Task: estimate the HSE06 result for Cu₂ZnZrSe₄ (copper zinc zirconium selenide) (space group I4̄, no. 82).
Answer: V/N 23.6 Å³/atom

Task: estimate the GFN1-xTB (tight binding) result for intermetallic Ru₇Ir (space group Cmm2, no. 35).
Answer: V/N 14.2 Å³/atom